compound & space group & case & method & WF [eV] \\
\hline
Hf$_{2}$As(10$\bar{1}$0) & P$\bar{6}$2m, hexagonal & film 18.7 angstroms in thickness & DFT (PBEsol) & 4.00 \\
ScGeSe & P4/nmm & (100) surface, 9.2 Å film & r²SCAN+rVV10 & 4.33 \\
MgPd$_{2}$As(001) & Cmcm, orthorhombic & film 10.8 angstroms in thickness & DFT (r2SCAN) & 3.95 \\
Ti$_{5}$WRu$_{4}$(101) & P4/mmm, tetragonal & film 9.0 angstroms in thickness & HSE12 & 3.48 \\